First-principles data

At the HSE06 level, Ba₂GaTaO₆ in Fm-3m shows an electron effective mass m* of 1.10 m_0.
At the r²SCAN level, TiIrCdAl in F-43m shows an electron effective mass m* of 1.57 m_0.
According to r²SCAN, ReAlGe in P4/nmm has an electron effective mass m* of 0.41 m_0.
At the PBEsol level, La₄O₄TeS in Cmmm shows an electron effective mass m* of 0.64 m_0.
According to r²SCAN, ZnGa₂SnN₄ in Pmm2 (remark: doubtful: the gap is so narrow that the bands may be inverted) has an electron effective mass m* of 0.08 m_0.
At the r²SCAN level, AuBr in I4₁/amd (remark: doubtful) shows an electron effective mass m* of 0.81 m_0.
At the WC level, KAgZnSeS in P-1 shows an electron effective mass m* of 0.29 m_0.
At the PBEsol level, LiZrRuSb in F-43m shows an electron effective mass m* of 0.51 m_0.
At the optPBE-vdW level, Hf2ZrS4Se2 in P3m1 shows an electron effective mass m* of 0.60 m_0.
According to v2-sregTM, Y₂AlInBr₈ in P-1 (remark: doubtful) has an electron effective mass m* of 1.06 m_0.
At the r²SCAN-L level, CaSiF₆ in Fm-3m shows an electron effective mass m* of 0.64 m_0.
According to TASK, BeCdSe₂ in Cm has an electron effective mass m* of 0.22 m_0.
At the HSE06 level, La₂O₂Te in P-3m1 (remark: doubtful) shows an electron effective mass m* of 0.60 m_0.
At the PBEsol level, Rb₃AlGa₂O₆ in C2/m shows an electron effective mass m* of 0.31 m_0.
At the TM level, NaSrIrH₆ in P3m1 shows an electron effective mass m* of 0.86 m_0.
According to HISS+SOC, Ga₅Al₂SbAs₆ in R3m has an electron effective mass m* of 0.09 m_0.